Simulation summary

r2SCAN meta-GGA run on AuSn8Sb (space group C222) (remark: doubtful: the k-mesh, or the interpolation on it, may be too coarse) finished: electronic DOS in a window of about ±0.2 eV centered on the Fermi energy = 0.502 states/eV per atom
optB88-vdW run on TiTaAl6 (space group C2/m), -1% biaxial strain in the (001) plane finished: electronic DOS in a window of about ±0.2 eV centered on the Fermi energy = 0.318 states/eV per atom
DFT (PBEsol) run on ZrTiN2 (space group R-3m), on the lattice of ZrMoN2 finished: electronic DOS in a window of about ±0.2 eV centered on the Fermi energy = 0.394 states/eV per atom, Fermi-surface average of vF = 6.650 10⁵ m/s
SCAN run on AgAuCd2Bi2 (space group R3m) finished: electronic DOS in a window of about ±0.2 eV centered on the Fermi energy = 0.317 states/eV per atom
WC run on SnHgSeTe (space group Pmm2), -1% uniaxial strain along [001] finished: electronic DOS in a window of about ±0.2 eV centered on the Fermi energy = 0.210 states/eV per atom, Fermi-surface average of vF = 6.686 10⁵ m/s
DFT (PBEsol) run on Fe3CoPdNi (space group P4mm) finished: electronic DOS in a window of about ±0.2 eV centered on the Fermi energy = 1.010 states/eV per atom, spin polarization near the Fermi level = -67.63 %, largest local magnetic moment (spin contribution) = 2.787 μ_B
DFT (PBEsol) run on CoMnAs2 (space group Pmn2_1), at 12 GPa finished: electronic DOS in a window of about ±0.2 eV centered on the Fermi energy = 0.760 states/eV per atom, spin polarization near the Fermi level = -61.33 %, largest local magnetic moment (spin contribution) = 1.076 μ_B
DFT (PBEsol) run on Ti2ZrC3 (space group I4/mmm), on the lattice of Ti2VC3 finished: electronic DOS in a window of about ±0.2 eV centered on the Fermi energy = 0.127 states/eV per atom, Drude plasma energy ħω_p averaged over directions = 3.289 eV, ħω_p,ab = 3.250 eV, intraband plasma energy for polarisation parallel to the c axis = 3.366 eV, bulk resistivity × MFP, directional mean = 27.29 10⁻¹⁶ Ω m², resistivity–mean free path product in the basal plane = 28.48 10⁻¹⁶ Ω m²
r2SCAN meta-GGA run on B20 nickel monosilicide (space group P2_13) finished: electronic DOS in a window of about ±0.2 eV centered on the Fermi energy = 0.312 states/eV per atom
WC run on ordered Nb0.5Ta0.5N (space group P-6m2), on the lattice of HfTaN2 finished: electronic DOS in a window of about ±0.2 eV centered on the Fermi energy = 0.206 states/eV per atom, Fermi-surface average of vF = 4.810 10⁵ m/s
PBEsol+D3(BJ) run on Li3Sb (lithium antimonide) (space group P4/mmm) finished: electronic DOS in a window of about ±0.2 eV centered on the Fermi energy = 0.457 states/eV per atom, Fermi-surface average of vF = 5.536 10⁵ m/s
DFT-LDA run on Hf2Ti2MoN5 (space group R3m) finished: electronic DOS in a window of about ±0.2 eV centered on the Fermi energy = 0.398 states/eV per atom
DFT (PBE) run on PtPd2 (space group Immm) finished: electronic DOS in a window of about ±0.2 eV centered on the Fermi energy = 2.078 states/eV per atom, Fermi-surface average of vF = 2.730 10⁵ m/s
DFT (PBE) run on LaPd5 (space group P6/mmm), +3% biaxial strain in the (0001) plane finished: electronic DOS in a window of about ±0.2 eV centered on the Fermi energy = 0.864 states/eV per atom, strain energy = 19.22 meV per atom, avg. in-plane stress (+ = tension) = 5.113 GPa
DFT (PBEsol) run on AuIn (space group Cmmm), at 4.5 GPa finished: electronic DOS in a window of about ±0.2 eV centered on the Fermi energy = 0.253 states/eV per atom, Fermi-surface average of vF = 13.63 10⁵ m/s
r2SCAN+rVV10 run on ScBN2 (space group P-6m2), on the lattice of AlBN2 finished: electronic DOS in a window of about ±0.2 eV centered on the Fermi energy = 0.423 states/eV per atom, Fermi-surface average of vF = 2.495 10⁵ m/s
rSCAN run on YSc (space group P-6m2), +1.5% uniaxial strain along [0001] finished: electronic DOS in a window of about ±0.2 eV centered on the Fermi energy = 1.856 states/eV per atom, Fermi-surface average of vF = 2.596 10⁵ m/s
r2SCAN meta-GGA run on Zr2CN (space group P4/mmm) finished: electronic DOS in a window of about ±0.2 eV centered on the Fermi energy = 0.238 states/eV per atom, Fermi-surface average of vF = 8.517 10⁵ m/s
DFT-LDA run on RuNi2Cu (space group P-6m2) finished: electronic DOS in a window of about ±0.2 eV centered on the Fermi energy = 1.115 states/eV per atom, Fermi-surface average of vF = 3.113 10⁵ m/s
optB88-vdW run on NbWS3Se (space group P3m1) finished: electronic DOS in a window of about ±0.2 eV centered on the Fermi energy = 0.457 states/eV per atom
DFT (PBE) run on Sb2B3N5 (space group R3m), at 10 GPa finished: electronic DOS in a window of about ±0.2 eV centered on the Fermi energy = 0.235 states/eV per atom
r2SCAN meta-GGA run on ordered Ta0.2Nb0.8N (space group Cm), -2% uniaxial strain along [001] finished: electronic DOS in a window of about ±0.2 eV centered on the Fermi energy = 0.075 states/eV per atom, strain energy = 9.122 meV per atom, uniaxial stress σ (positive in tension) = -13.33 GPa
MS2 run on NaCl-type mercury telluride finished: electronic DOS in a window of about ±0.2 eV centered on the Fermi energy = 0.585 states/eV per atom, Fermi-surface average of vF = 7.918 10⁵ m/s
DFT (PBE) run on NbSiC2 (space group R3m) finished: electronic DOS in a window of about ±0.2 eV centered on the Fermi energy = 0.468 states/eV per atom, Fermi-surface average of vF = 3.320 10⁵ m/s